We ran r²SCAN on a Ga atom (bonded to 5 O; 3.95 Å from the defect) at interstitial H (charge +1; as a hydroxyl; nearest metals Ga at 2.4 Å, Ga at 2.4 Å, Ga at 2.7 Å, Ga at 2.7 Å and Ga at 2.7 Å) in am-Ga₂O₃ (remark: such values missed their lab check; a learned potential made the glass) and found that its ⁷¹Ga quadrupolar coupling constant C_Q is 11.8 MHz and its EFG asymmetry parameter η is 0.42.
When an O atom (bonded to 1 In and 3 Zn at 1.92 to 2.09 Å) in amorphous indium zinc oxide with an atomic In:Zn ratio of 1:2 (undefected host, quenched structure no. 1) is calculated with r2SCAN with semicore states (remark: such values missed their lab check; a learned potential made the glass), the C_Q (e²qQ/h) of ¹⁷O is 1.30 MHz.
When WCl5 adsorbed on a full inhibitor layer of acetic acid (bound by AcOH → C2H3O2* + ½ H2; 7.4 per nm²) on clean W(110) (surface cell area 1.48 nm²) is calculated with transition-state theory on r2SCAN+rVV10 (remark: not checked against measurements; the adsorbed precursor is ionized, so this holds only at about one per cell; with estimated vibrations), the Arrhenius Ea for molecular desorption at 400 °C is 1.19 eV, the log10 of the frequency factor for molecular desorption in s⁻¹ at 400 °C is 17.0, the decadic logarithm of the molecular desorption rate constant in s⁻¹ at 250 °C is 5.5, the decadic logarithm of the molecular desorption rate constant in s⁻¹ at 400 °C is 8.1 and the decadic logarithm of the molecular desorption rate constant in s⁻¹ at 550 °C is 9.7.
We ran ωB97M-V//ωB97X-D3(BJ) on gaseous MnBr2 (name: manganese dibromide) (remark: not checked against measurements) and found that its EA_v is 1.68 eV, its adiabatic electron affinity (AEA) is 1.70 eV and its vertical photodetachment energy of the anion is 1.73 eV.
When substitutional carbon (C_O) with additional fluorine near the a-Al₂O₃/a-InGaZnO₄ heterointerface (1.2 angstroms inside the InGaZnO₄ (amorphous) from interface 1) is calculated with HISS (remark: one site in one model; includes a wider rearrangement of the stack; not checked against measurements), the detachment energy of fluorine as a free atom, with the charge state staying at +2 is 4.13 eV and the detachment energy of fluorine as a free atom, with the charge state staying at +1 is 3.84 eV.
We ran PBEsol ΔSCF on r2SCAN+rVV10 geometries on an O atom (bonded to C and Si) of gaseous methoxytrimethylsilane (SiMe3(OMe)) (isolated gas-phase molecule) and found that its binding energy Eb of the oxygen 1s level with respect to the vacuum level on a scale anchored to one measured peak is 537.68 eV and its oxygen 1s core-electron binding energy shift (ΔCEBE) from O bonded to 2 H in gaseous H₂O is -2.22 eV.
When O substituting for Sb in B3 AlSb is calculated with r2SCAN+rVV10, the Q_Bader(O), q = +1 is -1.72 e, the Q_Bader(O), q = 0 is -1.84 e and the Q_Bader(O), q = -1 is -1.83 e.
We ran r2SCAN+rVV10 on polar orthorhombic (Pca21) HfO2 with La on 12.5% of the cation sites, Ti on 6.25% of the cation sites and compensating vacancies on 3.12% of the O sites (stress-free, one quasi-random Hf26La4Ti2O62 cell, lowest unconstrained path found for polarization reversal in 32 formula units) (remark: the polar phase is strongly distorted) and found that its transition-state volume per cation is 34.24 Å³ and its computed electronic band gap (at the transition state) is 3.35 eV.
We ran DLPNO-CCSD(T)/CBS//B3LYP-D4 plus ωB97M-V/SMD solvation on the aqueous oxidation of the Si-Si bond of SiH2(OH)-SiH2BH3⁻ (a cluster model of boron-doped silicon) by HO2⁻ (1 M etchant, +3 explicit H2O, multi-step oxidation) (remark: this method missed its lab check; the change with temperature is unreliable; continuum solvation is poor at so high a charge) and found that its log10(k_Eyring/s⁻¹) per bond at 80 °C with 1 mol/L etchant is 5.1.
When the gas-phase dissociative ionization e⁻ + AlH3(NMe3) → AlH2(NMe3) + H⁺ + 2 e⁻ is calculated with CCSD(T)//ωB97X-D3(BJ) (remark: not checked against measurements), the thermochemical reaction threshold ΔE(0 K) is 17.36 eV.
When an O atom (bonded to 3 In and 1 Zn; 3.76 Å from the defect) at interstitial H (charge -1; as H on metal; nearest metals Zn at 1.7 Å, In at 2.0 Å, In at 2.8 Å, In at 3.0 Å and Zn at 3.1 Å) in non-crystalline In–Ga–Zn oxide with [In]:[Ga]:[Zn] = 5:1:6 is calculated with r²SCAN (remark: not checked against measurements; a learned potential made the glass; usually not the lowest form at this charge; without the cell's charged background, about 0.2 eV higher per unit of positive charge; with the core hole its sign may differ), the initial-state chemical shift of the O 1s binding energy from its mean in the defect-free film is -0.18 eV and the ΔEB(O 1s, initial state) with respect to the same site in the defect-free cell is -0.14 eV.
When interstitial H in amorphous In-Ga-Zn oxide (In:Ga:Zn = 2:1:3) is calculated with HSE06 (relaxed in HSE06) (remark: a learned potential made the glass; not checked against measurements; leaves out levels buried in the valence band; some of its traps are shallow in r2SCAN, and may ionise in a larger cell), the standard deviation over sites of the filled Kohn-Sham defect level (charge -1, as a hydroxyl beside two trapped electrons) is 0.37 eV.
We ran detailed balance with unit sticking on rev-vdW-DF2 on SiI₃CH₃ on tetragonal WSi₂(112) with Si termination (remark: this method missed its lab check on binding energies) and found that its log10 of the thermal desorption rate constant k_des in s⁻¹ at 200 °C is 9.7, its log10 of the thermal desorption rate constant k_des in s⁻¹ at 300 °C is 10.9 and its log10 of the thermal desorption rate constant k_des in s⁻¹ at 400 °C is 11.8.
We ran r2SCAN + T-matrix and Boltzmann transport on H substituting for N in BN (F4̄3m) (net charge +1, 1 unpaired e⁻, 1E20 defects/cc, free-carrier scattering omitted) (remark: this method missed its lab check on dopants that give free carriers; the defect's scattering is probably a little low; leaves out scattering by the defect's spin or reorientation) and found that its lattice thermal conductivity suppression (1 − κL/κL,0) at room temperature is 68 % and its Δ(1/κ) at room temperature is 2.6 m K/kW.
We ran LAK on r2SCAN geometries on an O atom (bonded to 1 In, 1 Ga and 2 Zn at 1.90 to 2.19 Å) in non-crystalline In–Ga–Zn oxide with [In]:[Ga]:[Zn] = 1:3:6 (undefected host, quenched structure no. 1) (remark: such values missed their lab check; a learned potential made the glass) and found that its C_Q (e²qQ/h) of ¹⁷O is 1.58 MHz.
When the reaction O-H* + Hf(OtBu)4 → O-Hf(OtBu)3* + tBuOH (Hf(OtBu)4 = tetrakis(tert-butoxo)hafnium) on amorphous HfO2 with 6.7 OH per nm² (2.39 nm² cell, gas at 10 Pa) is calculated with transition-state theory on optB88-vdW//r2SCAN+rVV10 (remark: r2SCAN+rVV10 missed its lab check on sticking probabilities; one patch of a glass that a learned potential made), the activation energy of the reaction from the adsorbed state, from the local Arrhenius slope at 250 °C is 0.28 eV, the log10 of the surface reaction rate constant relative to the adsorbed state, k in s⁻¹, T = 250 °C is 10.6 and the log10 of the reaction probability at 250 °C is 0.0.
We ran RPBE on r2SCAN+rVV10 geometries on isolated Nb atom on a suspended pristine 1T-HfS₂ monolayer (remark: the same calculation in r2SCAN+rVV10 missed its lab check; may not be converged) and found that its adsorption energy at the most stable site, relative to the isolated atom (positive = bound) is 4.33 eV and its penetration transition-state energy vs. free atom is -1.52 eV.
When a C atom (in C4H9S; bonded to 2 H, C and S) of reacted BuSH (split into C4H9S (on Ru) and H (on Ru)) on clean Ru(0001) (adsorbate coverage of 0.99 per nm²) is calculated with RPBE ΔSCF on r2SCAN+rVV10 geometries (remark: its lab check passed, but had no case like this; other products may be lower), the Fermi-referenced C 1s XPS binding energy calibrated to a single measured peak is 284.87 eV.
When gas-phase abstraction from PtF₆ by SiH₃ to form PtF₅ and SiH₃F is calculated with PBE0-D3(BJ) on a saddle from the learned potential OrbMol-v2 (remark: not checked against measurements; DFT didn't confirm this saddle; strong spin-orbit coupling is left out), the electronic energy of the doublet transition state relative to the separated reactants is -428.3 kJ mol⁻¹.
When an In atom (with a share of the trapped electrons; neighbours O at 2.06, 2.08 and 2.18 Å; nearest metal In at 2.81 Å; 1.26 Å from the defect) at an O vacancy (charge 0; the missing O was bonded to 2 In and 2 Zn; nearest metals In at 1.3 Å, In at 1.8 Å, Zn at 2.3 Å, Zn at 2.7 Å and Ga at 3.5 Å) in non-crystalline In–Ga–Zn oxide with [In]:[Ga]:[Zn] = 2:1:1 is calculated with r²SCAN (remark: not checked against measurements; a learned potential made the glass; includes a lasting rearrangement of the glass; with the core hole its sign may differ), the initial-state chemical shift of the In 1s binding energy from its mean in the defect-free film is 0.27 eV and the ΔEB(In 1s, initial state) with respect to the same site in the defect-free cell is 0.37 eV.
When the Al_Co defect 3.8 Å beneath the Co/Si-terminated (110) surface of CoSi₂ is calculated with RPBE on rescaled rev-vdW-DF2 geometries (remark: the same calculation in rev-vdW-DF2 missed its lab check on pure metals), the substitution energy of Al for Co relative to solid Al and ferromagnetic bulk Co is 2.27 eV.
When the gas-phase dissociation Al(SH)2 → Al(SH) + SH is calculated with PBE0-D3(BJ)//ωB97X-D3(BJ) (remark: not checked against measurements), the energy required to break the bond at T = 0 K is 2.42 eV.
When the 6-cation-layer rutile (P42/mnm) TiO₂(101) slab in vacuum (2 by 1 cell, each surface having taken up 3 H₂O for every 50 Å²) is calculated with r2SCAN+rVV10 (remark: not checked against measurements; sensitive to the arrangement of H), the average bond length of OH bonded to 2 cations on the surface with the lower vacuum level is 2.01 Å, the mean net charge per OH from Bader analysis (bound to 2 cations, lower-vacuum-level face) is -0.62 e, the average bond length of H₂O bonded to 1 cation on the surface with the lower vacuum level is 2.18 Å and the mean net charge per H₂O from Bader analysis (bound to 1 cation, lower-vacuum-level face) is 0.02 e.
When the reaction cyclo[C(CH3)(O)CHCHCHCH]* → (MeCp)* + O* on Ir(211) is calculated with RPBE//rev-vdW-DF2 (remark: not checked against measurements), the surface reaction energy ΔE, each adsorbate in its own cell is -0.89 eV.
We ran LDA on antipolar orthorhombic (Pbca) Hf0.5Zr0.5O2 with Ti on 6.25% of the cation sites (clamped to the polar phase's (001) plane at +2% biaxial strain, in its own lowest orientation, one quasi-random Hf15Zr15Ti2O64 cell) (remark: not checked against measurements) and found that its shortest axis of the pseudocubic unit cell is 4.867 Å, its intermediate edge length of the pseudocubic cell is 5.076 Å and its maximum pseudocubic lattice parameter is 5.289 Å.
When tetragonal (P42/nmc) HfO2 with Si on 3.12% of the cation sites and Sn on 3.12% of the cation sites (stress-free, one quasi-random Hf30SiSnO64 cell) is calculated with PBEsol (remark: the same calculation in r2SCAN+rVV10 missed its lab check; the tetragonal cell is distorted, and is tetragonal only on average), the mean static dielectric constant at fixed strain is 30.8, the smallest eigenvalue of the static εr tensor at zero strain change is 19.5, the middle eigenvalue of the static dielectric tensor at fixed strain is 33.0 and the largest principal static dielectric constant at fixed strain is 39.7.
We ran HSE06 (partly with r2SCAN force constants) + T-matrix and Boltzmann transport on H on C's site in C (Fd-3m) (charge -1, 2 unpaired electrons, H relaxed off the site, no free-carrier scattering, 1e20 defects/cm³) (remark: the same calculation in r2SCAN missed its lab check on dopants that give free carriers; leaves out scattering by the defect's spin or reorientation; from a small supercell, whose images affect the defect strongly) and found that its κL at 200 K is 1800 W/(m·K), its κL at 400 K is 670 W/(m·K) and its κL at 600 K is 521 W/(m·K).
When Si substituting for Al at the Σ9 (221)[1-10] symmetric tilt grain boundary in CsCl-type RuAl (1.25 solute atoms per nm²) is calculated with r2SCAN + Landauer transport (remark: this method missed its lab check on pure metals' clean boundaries; may not be converged), the added area-specific resistance vs. the undoped boundary is -0.025 fΩ m², the Sharvin-corrected specific resistance is 0.825 fΩ m², the mean reflection coefficient for electrons is 53.2 % and the area-normalized Landauer conductance is 0.6452 ×10¹⁵ S/m².
When one He atom in amorphous carbon-doped silicon oxide (SiCOH) with a methyl/Si molar ratio of two thirds (represented by Si₂₇C₁₈O₄₅H₅₄) (bottleneck of one cell, d(center–nearest atom) = 2.15 Å in the unperturbed host, guest–host d_min = 2.47 Å for He···H) is calculated with PBE0-D3(BJ) on r2SCAN+rVV10 geometries (remark: not checked against measurements; the glass is a bond-switching model; the gas only turns or shifts at the saddle; a lower path may be missing), the Ea for permeation (highest transition state on the easiest route through the glass vs. the free gas) is 0.04 eV and the energy barrier for diffusion along the easiest path through the glass (highest point minus lowest-energy site) is 0.09 eV.
We ran CCSD(T)//ωB97X-D3(BJ) on the gas-phase dissociation MgCl(NCO) → MgCl + NCO (remark: not checked against measurements) and found that its energy required to break the bond at T = 0 K is 4.79 eV.
When Mg on the Al site of an amorphous Al₂O₃ film stacked between Mo(110) electrodes (distance 2.9 Å to the electrode's outermost atomic plane, interface 1, bonds to 4 O, 8.9×10¹³ cm⁻²) is calculated with r²SCAN (remark: one site in one model; includes another atom's leaving its site; includes a wider rearrangement of the stack; another form of the defect shifts it differently; only its sign was checked against measurements), the ΔΦB,n (> 0 when the effective work function increases) is -0.17 eV.
When an In atom (bonded to 6 O; 2.79 Å from the defect) at interstitial H (charge -1; as a hydroxyl; nearest metals In at 2.6 Å, In at 2.6 Å, Zn at 2.7 Å, In at 2.8 Å and In at 2.8 Å) in non-crystalline In–Ga–Zn oxide with [In]:[Ga]:[Zn] = 4:1:1 is calculated with r²SCAN (remark: not checked against measurements; a learned potential made the glass; metals trap two of the electrons, and in HSE06 such forms are almost never as stable as charge +1; without the cell's charged background, about 0.2 eV higher per unit of positive charge; with the core hole its sign may differ), the initial-state chemical shift of the In 1s binding energy from its mean in the defect-free film is -0.45 eV and the ΔEB(In 1s, initial state) with respect to the same site in the defect-free cell is -0.02 eV.